Nb5Mo4(100) surface in I4/mmm, no. 139, d_slab = 14.4 Å by HSE03 => density of states within about 0.2 eV of the Fermi energy 0.742 states/eV per atom
Hf4Ru3Ir(100) surface in I4/mmm, no. 139, d_slab = 9.1 Å by HISS => density of states within about 0.2 eV of the Fermi energy 0.409 states/eV per atom
Cs4IrS3O in P1 by DFT (PBEsol) (remark: not the ground state; doubtful: the gap is so narrow that the bands may be crossed or inverted) => calculated energy gap 0.08 eV
TaW3Mo2 in P4/mmm, no. 123 by r²SCAN+SOC => V/N 16.1 A^3/atom
La2YBiTe2 in C2, no. 5 by DFT (r2SCAN) => ρ_calc 6.869 g cm⁻³, nearest-neighbor distance averaged over all atoms 3.185 Å, average distance from Y to its 6 nearest neighbors 3.168 Å, average distance from La to its 6 nearest neighbors 3.252 Å
Y3Sb2Te(11-20) surface in P-3m1, no. 164, d_slab = 8.6 Å by DFT (r2SCAN) => nearest-neighbor distance averaged over all atoms 3.009 Å, distance between the top and bottom atomic planes of the slab 6.997 Å, minimum interatomic distance 2.934 Å
MgZnIn(11-20) surface in P-6m2, no. 187, d_slab = 6.9 Å by r²SCAN+SOC (remark: doubtful) => density of states within about 0.2 eV of the Fermi energy 0.424 states/eV per atom
hexagonal Ti3Sn, vanadium on the tin site, 1 out of 6 by r²SCAN+D3(BJ)+SOC => energy of substitution 1.97 eV
ZnInF6 in R-3 by mTASK => density of states within about 0.2 eV of the Fermi energy 0.720 states/eV per atom
BaPb2SrO4 in Cmmm by MACE-MPA-0 (machine-learned potential) => bulk elastic modulus 80 GPa
Ti2GaN(11-20) surface in R3m, no. 160, d_slab = 5.9 Å by HISS => calculated energy gap 0.00 eV
B5P3AsSb in R3m, no. 160, silicon on the phosphorus site (Si(P)) (site 3 of 3), 1 out of 12 by DFT (r2SCAN) => energy of substitution 1.17 eV
In6P2AsSb3 in Pm, no. 6, neutral antimony antisite on the indium site (Sb(In)) (site 1 of 6), 24-atom host supercell, chemical potentials taken from the elemental phases by DFT (r2SCAN) => formation energy E_f 1.71 eV
Al2CS in P-4m2, no. 115, arsenic on the carbon site (As(C)), 1 out of 8 by hybrid DFT (HSE06) (remark: doubtful: it includes the strain energy of another functional's geometry) => energy of substitution -0.15 eV
Heusler ErAg2In(110) surface, d_slab = 7.3 Å by DFT (PBEsol) => nearest-neighbor distance averaged over all atoms 2.918 Å, distance between the top and bottom atomic planes of the slab 5.191 Å, minimum interatomic distance 2.891 Å
Hf2Pt9Bi in P4/mmm, no. 123, neutral missing platinum atom (v(Pt)) (site 2 of 4), 24-atom host supercell, chemical potentials taken from the elemental phases by r²SCAN+SOC (remark: doubtful: it includes the strain energy of another functional's geometry) => formation energy E_f 1.98 eV
Ge4Se3Te in Pmn2_1, no. 31, antimony on the tellurium site (Sb(Te)), 1 out of 4 by hybrid DFT (HSE06) => calculated maximum bandgap in the neighbourhood of the Fermi energy 0.720 eV, calculated HOMO-LUMO energy gap ΔE_HL 0.000 eV
NaHgF3 in R3c by B1WC => calculated maximum bandgap in the neighbourhood of the Fermi energy 3.151 eV, calculated HOMO-LUMO energy gap ΔE_HL 3.151 eV
Li2MnBr4 in Cmmm, no. 65, cadmium on the lithium site (Cd(Li)), 1 out of 8 by DFT (r2SCAN) => maximum spin magnetic moment on a single atom 4.603 Bohr magnetons
YMn3Ga4O12 in Im-3, no. 204 by hybrid DFT (HSE06) (remark: not the ground state) => heat of formation -2.12 eV/atom
PdPtGe in P6_3mc, no. 186 by HSE03 => calculated energy gap 0.00 eV
KInS(001) surface in Cmcm, no. 63, d_slab = 12.0 Å by hybrid DFT (HSE06) => electron affinity 2.62 eV
SrPtZn in Pnma, no. 62 by DFT (PBEsol) => density of states within about 0.4 eV of the Fermi energy 0.347 states/eV per atom
Sr3YRhO6 in R-3c, no. 167, calcium on the yttrium site (Ca(Y)), 1 out of 4 by LMBJ => net spin magnetization integrated over the cell 1 Bohr magnetons, maximum spin magnetic moment on a single atom 0.263 Bohr magnetons